Calculated properties

DFT (r2SCAN) run on trigonal intermetallic Ta2W7 (P-3m1, No. 164) finished: enthalpy of formation = -0.08 eV per atom
optPBE-vdW run on trigonal mercury tin selenide HgSnSe (P3m1, No. 156) finished: lowest zone-centre optic mode frequency (negative when imaginary) = 47.50 1/cm